DFT results

diamond-cubic Ge in Fd-3m, Te on Ge's site, charge +1, 1 unpaired electron | HSE06 hybrid DFT (remark: from a small supercell, whose images affect the defect strongly) | on-site IFC of Te (softest axis): 7.8 eV/Å² | on-site force constant of Te along the intermediate principal axis: 7.8 eV/Å² | largest eigenvalue of the on-site force-constant matrix of Te: 8.0 eV/Å²